Calculated properties

Q: What does rVV10 give for Hg₃GeO₄ (space group P1)?
A: The polycrystalline shear modulus in the Voigt-Reuss-Hill approximation is 14.13 GPa, the E_VRH is 37.87 GPa, the polycrystalline Poisson's ratio ν (Hill average) is 0.340, the polycrystalline longitudinal sound velocity is 2.627 km s⁻¹ and the transverse wave speed c_T in a polycrystalline solid is 1.295 km s⁻¹.

Q: What does hybrid DFT (HSE06) give for Ba₂GeO₄ (space group Pnma)?
A: The maximum zone-centre vibrational frequency of the computational cell is 779.1 cm-1.

Q: What does PET-MAD-S 1.6 (machine-learned potential) give for NaLuTe₂ (space group R-3m)?
A: The polycrystalline shear modulus in the Voigt-Reuss-Hill approximation is 21.05 GPa, the E_VRH is 52.16 GPa, the C11 is 72.73 GPa, the C12 is 18.42 GPa, the C13 is 18.17 GPa and the C33 is 49.59 GPa.

Task: estimate the PET-OMat-S (machine-learned potential) result for AgSr₂Br₅ (space group C2/c).
Answer: polycrystalline shear modulus in the Voigt-Reuss-Hill approximation 8.09 GPa, E_VRH 21.94 GPa, polycrystalline Poisson's ratio ν (Hill average) 0.357, polycrystalline longitudinal sound velocity 2.819 km s⁻¹, transverse wave speed c_T in a polycrystalline solid 1.331 km s⁻¹ and Debye temperature (elastic) 141.9 K

Q: What does hybrid DFT (HSE06) give for LaNi₂PC (space group Cmcm)?
A: The min. optical phonon freq. at Γ (imag. as negative) is 104.3 cm-1.

Q: What does DFT (PBEsol) give for Cs₂TiF₄Cl₂ (space group C2/m) (+1.6% biaxial strain in the (001) plane, other dimensions held)?
A: The elastic strain energy is 1.062 meV atom⁻¹ and the half-trace of the in-plane stress tensor (compression negative) is 0.382 GPa.

Task: estimate the PET-OMAD-S (machine-learned potential) result for Ag₂AlBTe₄ (space group I-4).
Answer: volume per atom 26.8 Å³/atom

Task: estimate the SevenNet-0 (machine-learned potential) result for Li₂PbF₆ (space group P-31m) (remark: without LO-TO splitting).
Answer: highest optical phonon frequency at Γ 446 cm-1

Q: What does hybrid DFT (HSE06) give for In₂AlGaP₂Sb₂ (space group Cm)?
A: The shortest Sb–neighbor distance in the first coordination shell is 2.636 Å and the longest center-to-vertex distance in the Sb coordination polyhedron is 2.831 Å.

Q: What does hybrid DFT (HSE06) give for Rb2Zn2OSeS (space group Cm)?
A: The volume per atom is 23.5 Å³/atom.

Task: estimate the DFT (r2SCAN) result for Sr2AgCuS4 (space group C2/m).
Answer: ΔE_f -1.20 eV per atom

Task: estimate the DFT (r2SCAN) result for NiCo₂Pd (space group P4mm) (remark: without LO-TO splitting).
Answer: highest optical phonon frequency at Γ 267 cm-1